Computed values

[PBEsol on HSE06 geometries] diamond cubic silicon in Fd-3m, arsenic-carbon pair (As_Si–C_i), charge 0, spin 1/2, about Cs symmetry, nucleus: As with 1 C at 1.90 Å and 2 Si at 2.34 Å, part of the defect, 1.9 Å from the atom with the most spin (remark: sensitive to the k-mesh): C_Q(⁷⁵As) = -74.6 MHz, N↑ − N↓ in the atom's Voronoi cell = 0.003 electrons
[r2SCAN on HSE06 geometries] ZB gallium(III) arsenide, nitrogen-vacancy pair (N_As–V_Ga), charge -2, spin 1/2, about C1 symmetry, nucleus: As with 3 Ga at 2.43 to 2.47 Å, 3.52 Å from the atom with the most spin: C_Q(⁷⁵As) = 37.7 MHz, N↑ − N↓ in the atom's Voronoi cell = 0.214 electrons
[r2SCAN on HSE06 geometries] alpha-quartz silicon dioxide in P3221, arsenic-fluorine pair (As_Si–F_O), charge -1, spin 1/2, about C1 symmetry, nucleus: As with 3 O at 1.83 to 2.04 Å, part of the defect and with the most spin (remark: this charge is never the stable one): C_Q(⁷⁵As) = -264 MHz, N↑ − N↓ in the atom's Voronoi cell = 0.670 electrons
[hybrid DFT (HSE06)] alpha-aluminum oxide in R-3c, arsenic atom occupying an aluminum lattice site, charge +1, spin 1/2, about C3 symmetry, nucleus: As with 6 O at 1.93 to 2.00 Å, part of the defect and with the most spin (remark: this charge is never the stable one): C_Q(⁷⁵As) = 8.28 MHz, η = 0.00, N↑ − N↓ in the atom's Voronoi cell = 0.282 electrons, s-projected spin magnetization within the atom's PAW sphere = 0.329 electrons, local p-channel spin population (PAW-sphere projection) = -0.020 electrons, d contribution to the site's PAW-sphere spin magnetisation = -0.005 electrons
[r2SCAN on HSE06 geometries] 4H-silicon carbide in P63mc, arsenic-oxygen pair (As_Si–O_C), 4H polytype, charge +2, spin 1/2, on the hexagonal site of C and the quasi-cubic site of Si, about Cs symmetry, nucleus: As with 3 C at 1.90 Å, part of the defect and with the most spin: C_Q(⁷⁵As) = 10.5 MHz, N↑ − N↓ in the atom's Voronoi cell = 0.449 electrons
[r2SCAN on HSE06 geometries] 2H-aluminum nitride, arsenic atom occupying an aluminum lattice site, charge +1, spin 1/2, about Cs symmetry, nucleus: As with 4 N at 1.92 to 2.04 Å, part of the defect, 2.04 Å from the atom with the most spin (remark: this charge is never the stable one; the sign means little, as η is near 1): C_Q(⁷⁵As) = -12.4 MHz